Simulation summary

A surface As atom (bonded to H and 3 In; 0.4 Å below the adsorbate-free surface's top heavy atom) beside the adsorbed product of the step H2O → OH* + H* (H2O dissociates at a bond to H) on clean InAs(110) (surface coverage 0.64 nm⁻²) was studied in PBEsol ΔSCF on r2SCAN+rVV10 geometries (remark: its lab check passed, but had no case like this; the product may have lower forms), where its ΔEB(As 3d5/2) relative to the substrate line equals 0.52 eV.
Within rev-vdW-DF2, Rh(EtCp) adsorbed on Rh(100) is found to have a total net Bader charge summed over the adsorbate atoms of 0.22 e, an adsorption-induced work function change at a coverage of one adsorbate per 1.16 nm² of -0.98 eV and an upper end of the adsorbate's harmonic vibrational spectrum of 3155 1/cm.
The etch step (*Si)(*SiH)2Si• + BCl3(g) → (*Si)(*SiH)2SiCl + BCl2(g) (the dangling bond taking Cl from BCl3) on hydrogen-terminated silicon (110) with one Si-H bond per top-layer atom (simulation cell of 1.25 nm²) was studied in r2SCAN+rVV10, where its Δμ⊥ per cell (initial surface → TS, outward positive) equals -0.43 e Å, its transition-state Hirshfeld charge of the reacting silicon atom equals 0.09 e, its transition-state Hirshfeld charge of the reacting boron atom equals 0.04 e, its transition-state Hirshfeld charge of the reacting chlorine atom equals 0.02 e and its shift in the out-of-plane dipole per cell relative to the pre-step surface (positive toward vacuum, after reaction and loss of any volatile product) equals -0.10 e Å.
K on Mg's site in MgZn3Se4 in P-43m (an ordered alloy, in the growth that favours it most, with chemical potentials relative to the elements of -2.18 eV for K and -2.81 eV for Mg) was studied in r2SCAN with HSE06 band edges + a polaron self-interaction correction (remark: not converged with the cell's size; not checked against measurements), where its energy of formation for net charge 0 with the electron chemical potential at the VBM equals 2.28 eV.